linear response in r2SCAN gives ScMo2B6 (space group R-3m) a λ_e-ph of 0.28. linear response in PBEsol predicts that hexagonal LaRh₃Be₂ (space group P6/mmm, no. 191) has a λ_e-ph of 0.36. linear response in PBEsol predicts that cubic MgNiAs (space group F4̄3m, no. 216) has a λ_e-ph of 0.43. linear response in PBEsol predicts that cubic LiIrIn₂ (space group Fm3̄m, no. 225) has a λ_e-ph of 0.38. linear response in PBEsol predicts that cubic YThH₆ (space group Pm3̄, no. 200) has a λ_e-ph of 0.33. linear response in PBEsol predicts that orthorhombic LaTc₄Si₂ (space group Cmmm, no. 65) has a λ_e-ph of 0.68. linear response in PBEsol predicts that Hf2SnN MAX phase (space group P63/mmc) has a λ_e-ph of 0.43. linear response in PBEsol predicts that tetragonal LaYTe (space group I4/mmm, no. 139) has a λ_e-ph of 0.88. linear response in r2SCAN gives orthorhombic YAlGe (space group Cmcm, no. 63) a λ_e-ph of 0.29. linear response in PBEsol gives trigonal BiPdTe (space group P3m1, no. 156) a λ_e-ph of 0.75. linear response in PBEsol gives cubic Ba₂PtHg (space group Fm3̄m, no. 225) a λ_e-ph of 0.63. linear response in PBEsol gives tetragonal LiTc₂B₂ (space group P4/mbm, no. 127) a λ_e-ph of 0.28. linear response in PBEsol gives tetragonal SrGa₇ (space group P4/mmm, no. 123) a λ_e-ph of 0.45. linear response in PBEsol gives tetragonal YPd₂B₂C (space group I4/mmm, no. 139) a λ_e-ph of 1.34. linear response in PBEsol gives tetragonal SrCd₃Ge (space group I4mm, no. 107) a λ_e-ph of 0.26. linear response in PBEsol predicts that AuPb2 (space group I4/mcm) has a λ_e-ph of 0.61.